First-principles data

Cs₂Al₂Br₃Cl₃ (space group Fmm2) was studied in PBEsol, where its E_f equals -1.47 eV per atom.
Sc₂BiAlO₆ (space group P6̄m2) was studied in SevenNet-l3i5+D3(BJ) (machine-learned potential), where its minimum optical phonon frequency ω_min at the Γ point (imaginary modes negative) equals -230.5 cm⁻¹.